First-principles data

When a (10-11) surface slab of Ba4Au3 (approximately 9 Å thick, with Ca on the outermost Ba sites) is calculated with r²SCAN, the work function Φ is 2.71 eV.
When the Fe_V defect (site 4 of 5) in orthorhombic V12AuSi3 (Pmmm) (on 1 of 24 sublattice sites) is calculated with PBEsol, the substitution energy E_sub is -0.12 eV.